- ZrO2 in the polar orthorhombic (Pca2₁) phase with anion-site N (3.12%) and compensating vacancies on 1.56% of the O sites, single-domain (001)-oriented film, 0% biaxial strain, Zr32O61N2 supercell, axis 1 along the long axis, axis 3 along the polarization referenced to fluorite: LDA (remark: not checked against measurements) piezoelectric modulus e33 -1.39 C/m2, piezoelectric modulus e31 -0.87 C/m2, piezoelectric modulus e32 -1.50 C/m2, piezoelectric modulus e15 -0.11 C/m2, piezoelectric modulus e24 0.75 C/m2
- wurtzite AlN co-doped with Ca (8.33% of cation sites) and Si (8.33% of cation sites), (0001) film, +3% biaxial strain, one Al40Ca4Si4N48 SQS, single-domain: r²SCAN (remark: not checked against measurements) piezoelectric modulus e33 2.06 C/m2, piezoelectric modulus e31 -0.37 C/m2, piezoelectric modulus e15 -0.13 C/m2, thin-film piezoelectric stress constant e31,f (clamped) -1.19 C/m2
- wurtzite AlN with Zn on 12.5% of the cation sites and compensating vacancies on 4.17% of the N sites, stress-free, one quasi-random Al42Zn6N46 cell, single domain: r²SCAN (remark: not checked against measurements) piezoelectric modulus e33 1.40 C/m2, piezoelectric modulus e31 -0.53 C/m2, piezoelectric modulus e15 -0.31 C/m2, thin-film piezoelectric stress constant e31,f (clamped) -0.95 C/m2
- Sc-doped wurtzite AlN with Sc on 41.7% of cation sites, (0001) film, +2% biaxial strain, one Al28Sc20N48 SQS, single-domain: LDA (remark: not checked against measurements; functionals disagree widely) piezoelectric modulus e33 4.97 C/m2
- Mg-doped wurtzite ZnO with Mg on 50% of cation sites, (0001) film, +1% biaxial strain, one Zn24Mg24O48 SQS, single-domain: LDA (remark: not checked against measurements) piezoelectric modulus e33 1.79 C/m2, piezoelectric modulus e31 -0.65 C/m2, piezoelectric modulus e15 -0.43 C/m2, thin-film piezoelectric stress constant e31,f (clamped) -1.88 C/m2
- wurtzite GaN with B on 12.5% of the cation sites, stress-free, one quasi-random Ga42B6N48 cell, single domain: r²SCAN (remark: not checked against measurements; functionals disagree widely) piezoelectric modulus e33 0.04 C/m2
- ZnS (wurtzite), stress-free, single domain: HSE06 (remark: not checked against measurements) piezoelectric modulus e33 0.16 C/m2, piezoelectric modulus e31 -0.13 C/m2, piezoelectric modulus e15 -0.10 C/m2, thin-film piezoelectric stress constant e31,f (clamped) -0.18 C/m2
- Ti-substituted Pca2₁ ZrO2, 6.25% of cation sites, (001) layer strained biaxially by +2%, random alloy modelled by a single Zr30Ti2O64 SQS, no domain walls, long axis as 1 and polarization direction as 3, fluorite taken as the nonpolar reference: PBEsol (remark: not checked against measurements) piezoelectric modulus e33 -2.18 C/m2, piezoelectric modulus e31 -3.34 C/m2, piezoelectric modulus e32 -2.30 C/m2, piezoelectric modulus e15 -0.66 C/m2, piezoelectric modulus e24 0.68 C/m2
- wurtzite GaN co-doped with Be (25% of cation sites) and Hf (25% of cation sites), fully relaxed, single Ga24Be12Hf12N48 SQS, single domain: PBEsol (remark: not checked against measurements) piezoelectric modulus e33 1.71 C/m2, piezoelectric modulus e31 -0.40 C/m2, piezoelectric modulus e15 -0.13 C/m2, thin-film piezoelectric stress constant e31,f (clamped) -1.22 C/m2
- wurtzite AlN:Si with 6.25% cation-site substitution and 2.08% of cation sites vacant for charge compensation, (0001) film, +3% biaxial strain, one Al44Si3N48 SQS, single-domain: r²SCAN (remark: not checked against measurements) piezoelectric modulus e33 2.08 C/m2, piezoelectric modulus e31 -0.40 C/m2, piezoelectric modulus e15 -0.11 C/m2, thin-film piezoelectric stress constant e31,f (clamped) -1.11 C/m2
- wurtzite GaN with In on 8.33% of the cation sites, (0001) film at +1% biaxial strain, one quasi-random Ga44In4N48 cell, single domain: r2SCAN+rVV10 (remark: not checked against measurements) piezoelectric modulus e33 0.96 C/m2, piezoelectric modulus e31 -0.37 C/m2, piezoelectric modulus e15 -0.27 C/m2, thin-film piezoelectric stress constant e31,f (clamped) -0.62 C/m2
- Hf0.5Zr0.5O2 (Pca2₁), (001) layer strained biaxially by 0%, random alloy modelled by a single Hf16Zr16O64 SQS, no domain walls, long axis as 1 and polarization direction as 3, fluorite taken as the nonpolar reference: r²SCAN (remark: not checked against measurements) piezoelectric modulus e33 -1.38 C/m2, piezoelectric modulus e31 -1.87 C/m2, piezoelectric modulus e32 -1.66 C/m2, piezoelectric modulus e15 -0.30 C/m2, piezoelectric modulus e24 0.68 C/m2